First-principles data

Formula, Case, Method, Remark, Result
RuAl(110) (clean surface), "F atom (bonded to W, and to Ru of the surface) of intact adsorbed WF6, coverage 1.00 per nm²", r2SCAN+rVV10, "partly dissociated, with a bond stretched by over 18%; at best metastable, as a reacted form is lower", F–W bond length 1.93 angstrom; bond length between adsorbate F and surface Ru 2.28 angstrom; perpendicular height above the outermost heavy atom of the adsorbate-free substrate 2.3 angstrom
bare W(110), "F atom (in F5W; bonded to W) of the adsorbed product of the step WF6 → WF5* + F*, coverage 0.88 per nm²", r2SCAN+rVV10, the product may have lower forms, F–W bond length 1.91 angstrom; perpendicular height above the outermost heavy atom of the adsorbate-free substrate 4.0 angstrom